Calculated properties

1. ZrHf2Y (P-6m2), at 1 GPa: vdW-DF-C09 average DOS within approximately ±0.2 eV of the Fermi level 0.901 states/eV per atom, mean carrier speed at the Fermi energy 2.714 10⁵ m/s
2. Co6PtNi (P-6m2): GGA-PBEsol average DOS within approximately ±0.2 eV of the Fermi level 0.704 states/eV per atom, spin polarization near the Fermi level -51.44 %, maximum site-projected spin moment 1.682 μ_B
3. NbMo3C2N2 (Pm), -1.6% biaxial strain in the (010) plane: LAK average DOS within approximately ±0.2 eV of the Fermi level 0.278 states/eV per atom
4. In2SSeTe, sheet: GGA-PBE average DOS within approximately ±0.2 eV of the Fermi level 0.243 states/eV per atom
5. Ag6GaSb (Pmm2), -2.25% uniaxial strain along [100], other dimensions held: r²SCAN average DOS within approximately ±0.2 eV of the Fermi level 0.274 states/eV per atom, strain energy 3.966 meV/atom, uniaxial stress (tension positive) -3.153 GPa
6. Si3CGe2 (Imm2), ε_biax = +3% in the (001) plane: GGA-PBE average DOS within approximately ±0.2 eV of the Fermi level 0.077 states/eV per atom
7. ZrReS4 (P-6m2), +1% biaxial strain in the (0001) plane, other dimensions held: r2SCAN+SOC average DOS within approximately ±0.2 eV of the Fermi level 0.517 states/eV per atom
8. LiVO2 (R-3m), -3% uniaxial strain along [0001]: revPBE average DOS within approximately ±0.2 eV of the Fermi level 0.519 states/eV per atom, mean carrier speed at the Fermi energy 2.823 10⁵ m/s
9. TaTi3Si4 (Pmmm): LDA+SOC average DOS within approximately ±0.2 eV of the Fermi level 0.614 states/eV per atom
10. AlCuNb2 (Pmmm), ε_biax = +0.5% in the (001) plane: GGA-PBEsol average DOS within approximately ±0.2 eV of the Fermi level 0.679 states/eV per atom, strain energy 0.503 meV/atom, average in-plane stress (tensile positive) 1.139 GPa
11. BaMn2Bi2 (I4/mmm), on the lattice of BaMn2Sb2: GGA-PBEsol (remark: doubtful) average DOS within approximately ±0.2 eV of the Fermi level 0.189 states/eV per atom
12. Al3CuIr (P3m1), ε_biax = -2.4% in the (10-10) plane: GGA-PBE average DOS within approximately ±0.2 eV of the Fermi level 0.206 states/eV per atom, strain energy 16.63 meV/atom, average in-plane stress (tensile positive) -7.157 GPa
13. SnNbSr2O6 (C2/m): r2SCAN+rVV10 average DOS within approximately ±0.2 eV of the Fermi level 0.170 states/eV per atom
14. Re2LaSiC (Cmcm): GGA-PBE average DOS within approximately ±0.2 eV of the Fermi level 0.476 states/eV per atom
15. MoTa3O6 (R3): r2SCAN+rVV10 average DOS within approximately ±0.2 eV of the Fermi level 0.516 states/eV per atom
16. Se (C2/m), at 2 GPa: r²SCAN (remark: doubtful) average DOS within approximately ±0.2 eV of the Fermi level 0.118 states/eV per atom